Computed values

r2SCAN+rVV10 run on ScZrF7 [Cmcm], (010) surface finished: E_vac − E_VBM = 9.9 eV
r²SCAN run on Ca₂TiReO₆ [P1̄], (110) slab finished: E_vac − E_VBM = 2.8 eV
r2SCAN+rVV10 run on SiO₂ [I4̄3m], (110) slab finished: E_vac − E_VBM = 7.4 eV; vs lab value: SiO2 (amorphous): ionisation energy = 9.4 eV
r²SCAN run on NaSbO₃ [Cmcm], (010) slab finished: E_vac − E_VBM = 3.9 eV